Computed values

compound & space group & system & method & remark & κ$_{lat}$ (a axis) [W/m-K] & b-axis lattice thermal conductivity [W/m-K] & κ$_{L}$,c [W/m-K] \\
\hline
hexagonal Ti$_{2}$GaN & P6$_{3}$/mmc, no. 194 & T/K = 600 & r²SCAN & metallic, and in good metals electrons carry most of the heat; by r2SCAN, their part is 33 W/(m K) at 300 K; the lattice part leaves out scattering by electrons, so may be too high & 9.6 & 9.6 & 6.1 \\